At the PBE level, the WC-type tungsten mononitride(112̄0) surface (5.7 Å thick film) shows a specific surface energy of 1.65 J/m².